Simulation summary

[PBEsol ΔSCF on r²SCAN+rVV10 geometries] GaN(10-10) with 1 ML of OH on Ga and 1 ML of H on N (1 ML = one per top-layer atom of that element), N atom (in C8H25HfN4; bonded to H, 2 C and Hf) of reacted Hf(NMe2)4 (split into C6H18HfN3 (on O) and C2H7N (with H from the slab, with no bond to the surface)), adsorbed at a surface density of 1.01 × 10¹⁴ per cm² (remark: its lab check passed, but had no case like this; other products may be lower): binding energy E_b of the nitrogen 1s level with respect to the vacuum level of the surface without adsorbates (calibrated to one measured line) = 404.44 eV, ΔBE(N 1s) vs. the substrate peak = 2.12 eV
[optB88-vdW//rev-vdW-DF2] surface reaction HCOOH_ads → COOH_ads + H_ads on Mo(321) with 9.0 × 10¹⁴ cm⁻² of preadsorbed CO, cell cross-section 1.11 nm^2 (remark: the same calculation in rev-vdW-DF2 missed its lab check on clean surfaces' barriers; the surface itself rearranges; the layer has a lower arrangement that the search missed; the layer rearranges into a higher form than its reference, and a lower one may exist; the search may have missed a lower arrangement of the layer): barrier height from the adsorbed reactant to the transition state = 0.53 eV
[ωB97M-V/C-PCM//B3LYP-D4] the aqueous cleavage of the Si-O bond of Si(OH)F2-OSi(OH)3 (a cluster model of SiO2) by F⁻ with NH4⁺, 3 further explicit waters, etchant at 1 mol/L, its parts already together, associative path (remark: this method missed its lab check; in ωB97M-V/SMD it lies below a neighboring minimum, so is no barrier from that side): relative Gibbs energy of TS4 (Si-O bond breaking, 25 °C, separated reactants set to zero) = 28.1 kJ/mol
[rev-vdW-DF2] O/Ru(0001) at θ = 1/4 ML, hcp hollow sites, (2×2), band of the symmetric Ru-O stretch of O bonded to Al and three Ru (one mode per cell) at the reacting site after the step AlMe3 → AlMe2* + Me*, supercell cross-section 1.0 nm² (remark: such values missed their lab check in r2SCAN+rVV10; the product may have lower forms): harmonic frequency = 424 cm⁻¹
[r²SCAN] amorphous phase of In-Ga-Zn-O with 1:4:1 cation stoichiometry, In atom (bonded to 5 O; to 6 O without the defect; 2.70 Å from the defect) at an O vacancy (charge 0; the missing O was bonded to 3 In and 1 Ga; nearest metals Ga at 1.6 Å, In at 1.8 Å, In at 2.6 Å, In at 2.7 Å and Ga at 3.2 Å) (remark: such values missed their lab check, which had only other elements; a learned potential made the glass; the sign means little, as η is near 1): ¹¹⁵In nuclear quadrupole coupling constant (C_Q) = -130 MHz, EFG tensor asymmetry = 0.91
[HSE06 on r²SCAN geometries] InGaZnO4 in the amorphous phase, O atom (bonded to 3 In and 1 Zn; 2.83 Å from the defect) at an O vacancy holding one H (charge -1; as H on metal; the missing O was bonded to 2 In and 2 Zn; nearest metals Zn at 1.8 Å, Zn at 2.0 Å, In at 2.1 Å, In at 2.6 Å and Zn at 3.8 Å) (remark: such values missed their lab check; a learned potential made the glass; it may ionize in a larger cell; metals trap two of the electrons, and in HSE06 such forms are almost never as stable as charge +1; the sign means little, as η is near 1): ¹⁷O quadrupolar coupling constant C_Q = -2.47 MHz
[HISS] a regular O atom near the interface of HfO2 on Si(001), 0.1 Å into the amorphous HfO2 from interface 2, the lower (001) face of Si against HfO2, total charge +1, reaction: H in a bond of the channel → H on the interface's O (remark: one path at one site in one model; an end point may not be fully relaxed; the path dips below its end; not checked against measurements): ΔE = E_final − E_initial = 0.47 eV
[ωB97X-D3(BJ)] gaseous BCl2(NC4H8)⁺, doublet, cation of: dichloro(pyrrolidino)borane: boron–chlorine distance (centre to ligand) = 1.712 Å, boron–nitrogen distance = 1.508 Å, angle subtended at B by two Cl atoms = 125 degrees, θ_min(Cl–B–N) = 117 degrees, widest Cl–B–N angle = 118 degrees
[ωB97X-D3(BJ)] the gas-phase abstraction HfF4 + SiCl3 → HfF3 + SiCl3F: d(Hf-F) for the reacting bond of reactant 1 = 1.90 Å, MBO of the reacting Hf–F bond in reactant 1 = 0.98, Hirshfeld charge of Hf in the first reactant = 1.07 e
[RPBE//r²SCAN+rVV10] α-cristobalite SiO2(101) with 4.9 single silanols per nm², reaction O-NbF4* + H2O → O-NbF3(OH)* + HF (co-reactant's ligand exchange; following O-H* + NbF5 → O-NbF4* + HF; the grafted Nb is bonded to one O and one OH of the surface), 1.63 nm² cell (remark: not checked against measurements): adsorption energy prior to reaction (negative values indicate binding) = -0.45 eV, net energy change from isolated reactants to isolated products = 0.50 eV, energy of the separated products relative to the separated reactants for the best site identified = 0.36 eV, ΔE (separated reactants → adsorbed products, before desorption) = 0.26 eV, desorption energy of the gas-phase product = 0.24 eV
[binary-encounter-Bethe (BEB) theory on G0W0 levels//ωB97X-D3(BJ)] gaseous TaF5(OMe2), name: (dimethyl ether)pentafluorotantalum (remark: not checked against measurements): maximum total electron-impact ionization cross section = 16.8 Å², electron energy at the ionization cross section maximum = 103 eV
[r²SCAN] O diffusion along the Σ3(112)[1-10] symmetric tilt GB in fcc Ir (remark: this method missed its lab check): solute segregation energy from the preferred site in bulk iridium (negative for binding) = -0.65 eV